First-principles data

Crystal & Symmetry & Case & Method & Remark & Result \\
\hline
amorphous In-Ga-Zn oxide (In:Ga:Zn = 1:3:2) & - & Zn atom (neighbours O at 1.97, 1.97 and 2.07 Å; nearest metal Ga at 2.79 Å; 1.37 Å from the defect) at an O vacancy (charge +1; the missing O was bonded to 1 Ga and 3 Zn; nearest metals Zn at 1.4 Å, Ga at 1.6 Å, Ga at 3.2 Å, Zn at 3.2 Å and Ga at 3.6 Å) & LAK on r2SCAN geometries & not checked against measurements; a learned potential made the glass; the isotropic part lacks core polarization; this form is never the stable one in HSE06 & isotropic value of the ⁶⁷Zn hyperfine A tensor 330 MHz; principal ⁶⁷Zn HFCC (smallest in magnitude) 317 MHz; principal value of A(⁶⁷Zn) with the second-largest magnitude 319 MHz; ⁶⁷Zn HFC tensor principal value of greatest magnitude 355 MHz \\
an O vacancy with added S near the interface of amorphous Al2O3 on amorphous In3GaZn2O8 & - & 0.4 Å into the amorphous Al2O3 from interface 1 & HISS & one site in one model; a lower structure may be missing; the passivant doesn't stay bonded at the defect; its depth differs with its charge; not checked against measurements & E$_{b}$(S) at E$_{F}$ = E$_{V}$ of a-In$_{3}$GaZn$_{2}$O$_{8}$ (vs. free S atom, E$_{b}$ > 0 means bound) 4.70 eV; E$_{bind}$ of S (isolated-atom reference, positive = stable against loss of the atom), E$_{F}$ at mid-gap of amorphous In$_{3}$GaZn$_{2}$O$_{8}$ 1.51 eV \\
CuAu-ordered GaAlAs$_{2}$ & - & Cr$_\text{Al}$, ordered alloy & r2SCAN & - & number of singly occupied orbitals in the +1 charge state 2; number of singly occupied orbitals in the 0 charge state 3; number of singly occupied orbitals in the -1 charge state 4; number of singly occupied orbitals in the -2 charge state 5; on-site magnetic moment of Cr in the +1 charge state, integrated over the PAW sphere 2.61 μ_B; on-site magnetic moment of Cr in the 0 charge state, integrated over the PAW sphere 2.93 μ_B \\
acac adsorbed on Rh(211) & - & acac: acetylacetonate & rev-vdW-DF2 & - & q$_{Bader}$(ads) -0.56 e; ΔΦ upon adsorption (1 adsorbate per 1.07 nm²) -0.41 eV; highest harmonic wavenumber of the adsorbate 3050 cm^-1 \\
the gas-phase reaction Y(tBu)3 → YH(tBu)2 + Me2C=CH2 & - & - & ωB97M-V//PBE0-D3(BJ) & not checked against measurements & reaction enthalpy at 298 K 89.2 kJ mol⁻¹; reaction Gibbs free energy at 298 K and 1 bar 32 kJ mol⁻¹; reaction Gibbs free energy at 500 K and 1 bar -9 kJ mol⁻¹; reaction Gibbs free energy at 700 K and 1 bar -50 kJ mol⁻¹ \\
diamond cubic Si & Fd-3m & Ge on Si's site next to Zn on Si's site, charge 0, spin 1, about Cs symmetry, nucleus: Si with 4 Si at 2.36 to 2.37 Å, 7.73 Å from the atom with the most spin, mean of 2 alike & r2SCAN on HSE06 geometries & the ground state is unsure; the isotropic part lacks core polarization & ²⁹Si isotropic hyperfine coupling constant -7.37 MHz; anisotropic ²⁹Si hyperfine constant b (A∥ = a + 2b) -2.21 MHz \\
gas-phase ZrF$_{4}$ + AlH(CH$_{3}$)$_{2}$ ligand-exchange product complex before dissociation into ZrHF$_{3}$ and Al(CH$_{3}$)$_{2}$F & - & multiplicity: singlet & PW6B95-D3(BJ)//ωB97X-D3(BJ) & not checked against measurements & ΔH(298 K) relative to separated reactants -117.6 kJ mol⁻¹ \\
α-cristobalite SiO2(101) with 4.9 Cl per nm² & - & aniline adsorbed, 1.63 nm² cell & rev-vdW-DF2//r2SCAN+rVV10 & not checked against measurements & molecular ΔE$_{ads}$ (negative for binding) -0.38 eV \\
Ta3/Mo(110) & - & best structure from the search, no reaction with the substrate & PBEsol & the same calculation in r2SCAN+rVV10 missed its lab check & island binding energy per atom with respect to well-separated adatoms (> 0 if bound) 0.52 eV; detachment energy of one atom to an isolated adatom 0.92 eV; energy per metal atom referenced to the bulk phase of the metal 0.70 eV; average energy per atom needed to remove all atoms of the cluster from the surface to vacuum as free atoms 8.23 eV \\
CpRu(CO)2Me/HI/H$_{2}$ thermal ALD process for Ru on Ru(0001) & - & doses: 10 Pa for 2 s then 100 Pa for 10 s then 100 Pa for 10 s, with 5 s purges & a mean-field microkinetic model on r2SCAN+rVV10//rev-vdW-DF2 (worse than guessing on published processes) & this model missed its lab check; the model has no sink for the precursor's carbon, so any that stays limits growth; no growth of Ru, with solid C favoured; that may be false, as this functional puts deposition too far uphill; not yet steady & net Ru gain per ALD cycle at a substrate temperature of 100 °C 0.0080 atoms/nm² \\
short-circuited Pt(110)/Pca2_1-Hf$_{0.5}$Zr$_{0.5}$O$_{2}$(001)/Pt(110) heterostructure & - & 8-cation-layer film, cation-ordered, fcc Pt electrodes strained to the film's lattice, monodomain, sharp interfaces, polarization referenced to the cubic fluorite phase & PBEsol on r2SCAN+rVV10 geometries & the same calculation in r2SCAN+rVV10 missed its lab check; the electrode is strained by up to 5.7%; an electrode reconstructed; includes any change in the interface's bonding & n-type SBH difference between polarization states (away from minus toward the electrode) -0.46 eV \\
Ti(OH)$_{4}$(H$_{2}$O)$_{2}$ + C$_{6}$H$_{6}$O$_{3}$ = Ti(C$_{6}$H$_{5}$O$_{3}$)(OH)$_{3}$(H$_{2}$O) + 2 H$_{2}$O (aqueous) & - & ligand, in any protonation state: maltolate & ωB97M-V/SMD//B3LYP-D4 with 12 explicit outer waters plus a DLPNO-CCSD(T) correction found without them & not checked against measurements, and ωB97M-V/SMD's mean absolute error on binding constants is 1.8 log units & logarithm of the equilibrium constant (log_10 K) at 25 °C 12.5 \\
interstitial H in amorphous In-Ga-Zn oxide (In:Ga:Zn = 3:1:1) & - & 168-atom sample no. 7 & r2SCAN + transition-state theory & a learned potential made the glass; not checked against measurements & ratio of proton to deuteron diffusion coefficients at 100 °C 2.9; ratio of proton to deuteron diffusion coefficients at 200 °C 2.3; ratio of proton to deuteron diffusion coefficients at 300 °C 2.0; ratio of proton to deuteron diffusion coefficients at 400 °C 1.8 \\
monoclinic (P21/c) ZrO2 with Mo on 12.5% of the cation sites and compensating vacancies on 6.25% of the cation sites & - & stress-free, one quasi-random Zr26Mo4O64 cell & r2SCAN & not checked against measurements & shortest axis of the pseudocubic unit cell 5.115 Å; intermediate pseudo-cubic cell parameter 5.194 Å; longest pseudocubic lattice parameter 5.364 Å \\
cleavage of iodine from surface-bound SiBrI$_{2}$, with SiBrI and I both staying adsorbed, on C54-TiSi$_{2}$(111) terminated by silicon & - & - & r2SCAN+rVV10//rev-vdW-DF2 & the same calculation in rev-vdW-DF2 missed its lab check & E$_{a}$ from the adsorbed reactant 0.07 eV \\
elementary step SiClOCH(CH$_{2}$N(CH$_{3}$)$_{2}$)(CH$_{3}$)* → SiCl* + dmap* over Si-terminated NiSi$_{2}$(111) & - & dmap: 1-dimethylamino-2-propoxide & harmonic transition-state theory on rev-vdW-DF2 & this method missed its lab check on barriers & log10 of the forward rate constant in s⁻¹ at 200 °C 10.9; log10 of the forward rate constant in s⁻¹ at 300 °C 11.3; log10 of the forward rate constant in s⁻¹ at 400 °C 11.5; log10 of the reverse rate constant in s⁻¹ at 300 °C, per site at unit coverages 8.7 \\
seventh intermediate in the aqueous cleavage of the Si-O bond of Si(NH2)2(OH)-OSiH3 (a cluster model of silicon oxynitride) by water (helped by H3PO4) & - & 3 further explicit waters, etchant at 1 mol/L, associative path; at this point: adduct & ωB97M-V/SMD//B3LYP-D4 & - & bond order (Wiberg) of the Si–O linkage to the departing fragment 0.50; IAO charge on the central Si atom 1.79 e; partial charge on the leaving oxygen from intrinsic atomic orbital analysis -0.98 e \\
cubic Al$_{3}$Sc (scandium trialuminide) & Pm$\bar{3}$m & O at a vacancy trap on the Sc sublattice, nearest neighbors of O: 3 Al & r2SCAN & - & d$_{min}$(O-Al) 1.79 Å; O distance to the closest unrelaxed Al site (occupied sites only) 1.74 Å; d(O–nearest vacant Sc site) 1.9 Å \\
electron-impact ion-pair formation from gas-phase TiCl(OH)$_{3}$ yielding TiCl(OH)$_{2}$⁺ and OH⁻ & - & - & ωB97M-V//ωB97X-D3(BJ) & not checked against measurements & thermodynamic threshold energy at 0 K 10.67 eV \\
Si–Si bond cleavage in the SiGe cluster model Si(GeH$_{3}$)(SiH$_{3}$)(OH)-SiH$_{3}$ by F⁻ in aqueous solution & - & 3 additional explicit water molecules, 1 M etchant, associative mechanism & ωB97M-V/C-PCM//B3LYP-D4 & this method missed its lab check; in ωB97M-V/SMD it lies below a neighboring minimum, so is no barrier from that side & ΔG‡ for H transfer via TS3 measured from the separated reactants at 25 °C 46.5 kJ mol⁻¹ \\
hydroxylated monoclinic HfO$_{2}$ ($\bar{1}$11) facet with 2.3 terminal OH and 2.3 μ-OH groups per nm² & - & surface O atom (bonded to Hf, and to Hf of the adsorbate; level with the adsorbate-free surface's top heavy atom) beside the adsorbed product of the step O-H* + O-Hf(NEtMe)3* → (O)2Hf(NEtMe)2* + HNEtMe (earlier: Hf(NEtMe)4 binds at O-H and loses NEtMe as HNEtMe), at a coverage of 0.76/nm² & r2SCAN ΔSCF on r2SCAN+rVV10 geometries & its lab check passed, but had no case like this; the product may have lower forms & BE(O 1s) relative to E$_{vac}$ of the surface prior to adsorption (single-line experimental calibration) 534.60 eV; ΔBE(O 1s) vs. the substrate peak -0.60 eV; initial-state component of the O 1s binding energy shift with respect to the substrate line -0.66 eV; final-state relaxation term in BE(O 1s) − BE(substrate O 1s) 0.06 eV \\
wurtzite Al0.75Sc0.25N with Ga on 8.33% of the cation sites & - & (0001) film at +2% biaxial strain, one quasi-random Al32Sc12Ga4N48 cell, lowest unconstrained path found for polarization reversal in 48 formula units & r2SCAN+rVV10 & - & V$_{TS}$ per cation 23.03 Å³; (c/a)_TS 1.496; computed band-gap energy (at the transition state) 3.06 eV \\
aqueous [WO(C6H4O2)(C6H5O2)(OH)] & - & distorted octahedral, singlet, ligand bound by 3 phenolic O and 1 phenolic OH, protonated at coordinated phenolic O; ligand, in any protonation state: catecholate & ωB97M-V/SMD//B3LYP-D4 with no outer waters & - & E(HOMO) -8.302 eV; lowest virtual orbital energy ε$_{L}$ (possibly a diffuse state) -0.482 eV; continuum solvation energy -82.0 kJ mol⁻¹; dipole moment 9.86 D \\
ZnSe (zinc(II) selenide) & - & Ti$_\text{i}$ & HSE06 & a lower state may be missing; less sure for a partly filled d or f shell; the host's gap may be too narrow; this method missed its lab check & ε(2+/+) − E$_{v}$ 1.58 eV; E$_{c}$ − ε(2+/+) 0.84 eV \\
unsupported ($\bar{1}$11) nanosheet comprising 4 cationic layers of m-ZrO$_{2}$ (P21/c) & - & clean slab & HSE06 on r2SCAN+rVV10 geometries & not checked against measurements; the k-mesh can miss a band edge & χ (bulk CBM, two-surface average) 2.63 eV \\
gas-phase dissociative ionization e⁻ + GeCl(NMe2) → Ge(NMe2) + Cl⁺ + 2 e⁻ & - & - & r2SCAN-D4//ωB97X-D3(BJ) & not checked against measurements & thermodynamic threshold energy at 0 K 17.24 eV \\
wurtzite AlN with Mg on 8.33% of the cation sites and O on 8.33% of the anion sites & - & stress-free, one quasi-random Al44Mg4N44O4 cell, single domain & LDA & not checked against measurements & elastic stiffness C$_{11}$ 370 GPa; elastic stiffness C$_{12}$ 140 GPa; elastic stiffness C$_{13}$ 113 GPa; elastic stiffness C$_{33}$ 334 GPa; elastic stiffness C$_{44}$ 108 GPa \\
the reaction SiI4* → SiI3* + I* on Si-terminated TiSi(210) (axes b < c < a) & - & - & rev-vdW-DF2 & this method missed its lab check; an adsorbate has partly split; it probably has a faster way to split & E$_{a}$ from the adsorbed reactant 0.08 eV \\
gas-phase dissociation MoCpCl(CO)3⁻ → MoCp(CO)3⁻ + Cl & - & - & ωB97M-V//ωB97X-D3(BJ) & not checked against measurements & E$_{diss}$ at 0 K 2.33 eV \\
gaseous YCl2(NH2) & - & - & PBE0-D3(BJ) & - & dipole moment 2.68 D; HOMO eigenvalue -7.72 eV; computed E$_{gap}$ (HOMO-LUMO) 5.51 eV; vibrational zero-point energy 68.9 kJ mol⁻¹; standard entropy S° at 298 K 353 J/(mol K); strongest infrared absorption peak, harmonic wavenumber 546 cm^-1 \\
C-type scandia & - & F$_\text{O}$-V$_\text{O}$ complex, charge-state-specific ground-state geometry & r2SCAN & the supercell may bias an open shell's anisotropy; not checked against measurements & minimum dE_f/dε over defect orientations for biaxial tensile strain in the (001) plane, charge state 0 -58 meV/%; max. slope of formation energy vs. (001) biaxial tensile strain across orientational variants of the defect, charge 0 3 meV/%; strain derivative of the defect formation energy for uniaxial stress along [110] (tensile strain positive), charge state 0, minimum over defect orientations -32 meV/%; rate of change of the formation energy with uniaxial-stress tensile strain along [110], q = 0, highest value over orientations 14 meV/% \\
gaseous CH3CF3 & - & name: 1,1,1-trifluoroethane & binary-encounter-Bethe (BEB) theory on Hartree-Fock orbitals with an ωB97M-V threshold & not checked against measurements & electron-impact TICS at 15 eV 0.0542 Å²; electron-impact TICS at 20 eV 0.718 Å²; electron-impact TICS at 30 eV 2.79 Å²; electron-impact TICS at 50 eV 5.26 Å²; electron-impact TICS at 70 eV 6.29 Å²; electron-impact TICS at 100 eV 6.75 Å² \\